Calculated properties

compound	symmetry	case	theory	remark	result	observed
Cd2ZnHgS2Se2	R3m	1 + 1 superlattice	PBE	-	heat of formation -0.53 eV/atom	-
FeCoNi	Pmm2	SL with (m, n) = (1, 1)	PBE	-	electronic DOS in a window of about ±0.4 eV centered on the Fermi energy 1.103 states/eV per atom; spin polarization near the Fermi level -51.65 %; largest single-site spin moment (m_max) 2.452 μB	-
ZrTiCl2F2	P-3m1	SL with (m, n) = (2, 2)	LDA	-	electronic DOS in a window of about ±0.4 eV centered on the Fermi energy 0.821 states/eV per atom; spin polarization near the Fermi level 27.38 %; largest single-site spin moment (m_max) 0.818 μB	-
InGa3As2SbP	Pm	SL with (m, n) = (1, 1)	PET-OMAD-S (machine-learned potential)	-	compression modulus 59 GPa	-
TaZrNbN3	P3m1	-	PET-OMat-S (machine-learned potential)	-	VRH shear modulus G 86.39 GPa; modulus of elasticity (Hill average) 235.1 GPa; C11 395.8 GPa; C12 205.0 GPa; C13 250.1 GPa; C33 334.3 GPa	-
SnZnTe2	-	ultrathin sheet	HSEsol	-	calculated band gap E_g 1.55 eV	-
ThPS	P4/nmm	-	MACE-MPA-0 (machine-learned potential)	-	V/N 21.2 Å^3/atom	-
GaAlAsP	P-4m2	SL with (m, n) = (4, 4)	PBEsol	-	CBM effective mass 0.30 m_e	-
ZrSnS4	P3m1	-	PBE0	-	calculated band gap E_g 2.43 eV	-
SnSiCS	-	ultrathin sheet, bilayer, parallel stacking, Sn over S	PBE+D3(BJ)	-	bilayer binding energy 0.223 J m-2	-
titanium diselenide	-	ultrathin sheet, bilayer, parallel stacking, Se over Ti	HSE06	doubtful	ionization potential (IP) 6.52 eV	-
zinc metastannate	R3m	-	PBE	doubtful: it includes the strain energy of another functional's geometry	heat of formation -1.36 eV/atom	-
AsSbSe2Te	-	ultrathin sheet	PBE+D3(BJ)	-	heat of formation -0.04 eV/atom	-
VNbCN	Pm	-	PBEsol	-	ρ 7.162 g/cm^3; nearest-neighbor distance averaged over all atoms 2.128 Å; a 4.978 Å; lattice parameter b 2.747 Å; lattice constant c 5.761 Å; lattice parameter β (conventional cell) 90.01 °	-
zinc-blende AlAs	F-43m	-	PET-OMAD-S (machine-learned potential)	-	compression modulus 67 GPa	bulk modulus = 77 GPa (zincblende)
A15 Nb3Ga	-	-	PBEsol	-	electronic DOS in a window of about ±0.4 eV centered on the Fermi energy 1.271 states/eV per atom	-
NbMoSe2S2	Cm	SL with (m, n) = (1, 1)	GFN1-xTB (tight binding)	-	electronic DOS in a window of about ±0.4 eV centered on the Fermi energy 0.577 states/eV per atom; VRH shear modulus G 36.35 GPa; modulus of elasticity (Hill average) 91.77 GPa; frequency of the highest optical mode at Γ in the computed cell 352.6 cm⁻¹; ν_VRH 0.262	-
ScSbTe3	-	sheet, two layers, turned 180°, Te over Sb	r²SCAN+rVV10	doubtful	ionization potential (IP) 3.53 eV	-
YTaGe2	Pmc21	-	r²SCAN+rVV10	-	electronic DOS in a window of about ±0.4 eV centered on the Fermi energy 0.342 states/eV per atom	-
tungsten disulphide	-	ultrathin sheet, bilayer, parallel stacking, S over W	optB88-vdW	-	calculated band gap E_g 1.37 eV	-
WSSe	-	ultrathin sheet, bilayer, 180° twist, S on top of Se	LDA (VWN)	-	calculated lowest direct bandgap 1.158 eV	-
Hf2Zr2NbVN6	P3m1	SL with (m, n) = (1, 1)	PBE	not the ground state	electronic DOS in a window of about ±0.4 eV centered on the Fermi energy 0.456 states/eV per atom; spin polarization near the Fermi level 11.86 %; largest single-site spin moment (m_max) 0.321 μB	-
Cd4BiAsCl2	P3m1	1 + 1 superlattice	RPBE	-	electronic DOS in a window of about ±0.4 eV centered on the Fermi energy 0.172 states/eV per atom	-
NbS2	-	sheet, two layers, parallel, S over S	rev-vdW-DF2	-	a 3.324 Å; nearest-neighbor distance averaged over all atoms 2.476 Å; z_max − z_min of the atomic positions 9.634 Å; vertical separation of the two layer centers 6.497 Å	-
Ge2SbBiSe5	-	ultrathin sheet, bilayer, 180° twist, Se on top of Sb	r²SCAN+rVV10	doubtful	electron affinity χ 4.62 eV	-
HgZnS2	R3m	-	PBE	-	V/N 23.4 Å^3/atom	-
NaLiTaNbO6	R3	1 + 1 superlattice	MS2	-	directionally averaged hole effective mass (harmonic mean) 2.843 m_e	-
molybdenum ditelluride	-	ultrathin sheet, 2L, θ = 180°, Te-over-hollow registry	rev-vdW-DF2	-	a 3.550 Å; nearest-neighbor distance averaged over all atoms 2.738 Å; z_max − z_min of the atomic positions 10.86 Å; vertical separation of the two layer centers 7.232 Å	-
InGaSeTe	-	ultrathin sheet, bilayer, 180° twist, Te on top of In	optB88-vdW	doubtful	ionization potential (IP) 5.89 eV	-
WSeTe	-	ultrathin sheet, bilayer, 180° twist, Te on top of Se	SCAN	doubtful	ionization potential (IP) 5.46 eV	-
Mg2AuAgZnCd	P3m1	SL with (m, n) = (2, 2)	MACE-MPA-0 (machine-learned potential)	-	VRH shear modulus G 13.82 GPa; modulus of elasticity (Hill average) 38.46 GPa; ν_VRH 0.392; longitudinal sound speed in the polycrystalline material 3.150 km s⁻¹; speed of sound (shear waves, polycrystal) 1.330 km s⁻¹; θ_D from the mean sound velocity 168.3 K	-
TaNbSi2C4	P3m1	SL with (m, n) = (1, 1)	PET-OMAD-S (machine-learned potential)	-	compression modulus 196 GPa	-